Calculated properties

Q: What does DFT-r2SCAN give for a neutral O-site vacancy in SrGe2O5 (space group Cmce) (O-rich chemical potentials)?
A: The defect formation energy is 3.07 eV.

Task: estimate the DFT-r2SCAN result for a neutral O vacancy in K3Nd(PO4)2 (space group P21/m) (O-rich).
Answer: defect formation energy 4.93 eV

Task: estimate the r2SCAN+rVV10 result for a neutral Ag-site vacancy in Cd2Ag3F7 (space group Cmc2_1) (Ag-rich chemical potentials).
Answer: defect formation energy 0.97 eV

Task: estimate the DFT-r2SCAN result for a neutral O-site vacancy in Ir2Sc2O7 (space group Fd-3m) (O-rich chemical potentials).
Answer: defect formation energy 3.19 eV

Task: estimate the DFT-r2SCAN result for a neutral O-site vacancy in In2Co3O8 (space group C2/m) (O-rich chemical potentials).
Answer: defect formation energy 3.00 eV

Task: estimate the DFT-r2SCAN result for a neutral Y-site vacancy in MgY3 (space group P6_3/mmc) (Y-rich chemical potentials).
Answer: defect formation energy 1.48 eV

Q: What does DFT-r2SCAN give for a neutral O-site vacancy in Ta6BaO16 (space group Amm2) (O-rich chemical potentials)?
A: The defect formation energy is 5.46 eV.

Task: estimate the DFT-r2SCAN result for a neutral N-site vacancy in AlSc4N3 (space group P6_3/mmc) (N-rich chemical potentials).
Answer: defect formation energy 4.66 eV

Q: What does DFT-r2SCAN give for a neutral O-site vacancy in ordered Ba0.75Sr0.25O (space group Pm-3m) (O-rich chemical potentials)?
A: The defect formation energy is 5.99 eV.

Task: estimate the DFT-r2SCAN result for a neutral Cd-site vacancy in ZnCd5O6 (space group C2/m) (Cd-rich chemical potentials).
Answer: defect formation energy 4.01 eV

Q: What does DFT-r2SCAN give for a neutral Al vacancy in Ti2AlN (space group P63/mmc) (Al-rich)?
A: The defect formation energy is 3.28 eV.

Q: What does DFT-r2SCAN give for a neutral Ga-site vacancy in GaHf2C (space group P6_3/mmc) (Ga-rich chemical potentials)?
A: The defect formation energy is 2.89 eV.

Q: What does DFT-r2SCAN give for a neutral Cu-site vacancy in Cu3TlSe2 (space group C2/m) (Cu-rich chemical potentials)?
A: The defect formation energy is -0.23 eV.

Task: estimate the r2SCAN+U result for a neutral O vacancy in Li5Ni3Sn2O10 (space group P1) (O-rich).
Answer: defect formation energy 2.22 eV

Q: What does r2SCAN+U give for a neutral O-site vacancy in pyrophanite (TiMnO3) (O-rich chemical potentials)?
A: The defect formation energy is 6.02 eV.

Q: What does r2SCAN+rVV10 give for a neutral Cd-site vacancy in ordered Cd0.75Zn0.25Te (space group I-42m) (Cd-rich chemical potentials)?
A: The defect formation energy is 2.70 eV.

Task: estimate the DFT-r2SCAN result for a neutral O-site vacancy in calcite-type InBO3 (O-rich chemical potentials).
Answer: defect formation energy 5.90 eV

Q: What does DFT-r2SCAN give for a neutral N-site vacancy in Ti8N5 (space group P-4m2) (N-rich chemical potentials)?
A: The defect formation energy is 2.95 eV.

Task: estimate the r2SCAN+rVV10 result for a neutral Cd-site vacancy in ordered Hg0.25Cd0.75Se (space group P-43m) (Cd-rich chemical potentials).
Answer: defect formation energy 3.20 eV

Task: estimate the r2SCAN+rVV10 result for a neutral Se vacancy in MgHg2Cd2Se5 (space group C2) (Se-rich).
Answer: defect formation energy 2.04 eV

Task: estimate the DFT-r2SCAN result for a neutral Ca-site vacancy in AlPt2Ca2 (space group Fdd2) (Ca-rich chemical potentials).
Answer: defect formation energy 2.81 eV

Q: What does DFT-r2SCAN give for a neutral O-site vacancy in ordered Hf0.5Zr0.5O2 (space group P-4m2) (O-rich chemical potentials)?
A: The defect formation energy is 6.21 eV.

Task: estimate the DFT-r2SCAN result for a neutral N-site vacancy in Ti4ZnN3 (space group P6_3/mmc) (N-rich chemical potentials).
Answer: defect formation energy 3.17 eV

Q: What does DFT-r2SCAN give for a neutral N vacancy in Hf3O3N2 (space group Cmcm) (N-rich)?
A: The defect formation energy is 5.11 eV.

Task: estimate the DFT-r2SCAN result for a neutral Mo-site vacancy in MoAl2O6 (space group P4_2/mnm) (Mo-rich chemical potentials).
Answer: defect formation energy 15.23 eV

Task: estimate the DFT-r2SCAN result for a neutral S-site vacancy in IrAgS2 (space group R-3m) (S-rich chemical potentials).
Answer: defect formation energy 2.50 eV

Q: What does DFT-r2SCAN give for a neutral Te vacancy in Cu2BeSiTe4 (space group I-4) (Te-rich)?
A: The defect formation energy is 2.61 eV.

Task: estimate the r2SCAN+rVV10 result for a neutral Bi vacancy in Bi4As2S3 (space group R-3m) (Bi-rich).
Answer: defect formation energy -0.19 eV

Q: What does DFT-r2SCAN give for a neutral C-site vacancy in Nb2HfC2 (space group Immm) (C-rich chemical potentials)?
A: The defect formation energy is 2.60 eV.

Q: What does r2SCAN+rVV10 give for a neutral Al-site vacancy in ordered In0.75Al0.25Sb (space group P-43m) (Al-rich chemical potentials)?
A: The defect formation energy is 2.56 eV.

Task: estimate the r2SCAN+rVV10 result for a neutral Zn-site vacancy in defect chalcopyrite Ga2ZnTe4 (Zn-rich chemical potentials).
Answer: defect formation energy 2.38 eV

Task: estimate the DFT-r2SCAN result for a neutral N-site vacancy in Ca5Si2N6 (space group C2/m) (N-rich chemical potentials).
Answer: defect formation energy 3.98 eV